First-principles data

HSE06 on r²SCAN geometries gives an O atom (bonded to 3 In and 1 Zn; to 3 In without the defect; 3.55 Å from the defect) at interstitial H (charge -1; as a hydroxyl; nearest metals In at 2.4 Å, Ga at 2.5 Å, In at 2.8 Å, In at 2.8 Å and In at 3.2 Å) in amorphous 2:1:1 indium-gallium-zinc oxide (remark: such values missed their lab check; a learned potential made the glass; it may ionize in a larger cell; metals trap two of the electrons, and in HSE06 such forms are almost never as stable as charge +1; includes a lasting rearrangement of the glass) a ¹⁷O quadrupolar coupling constant C_Q of 4.04 MHz.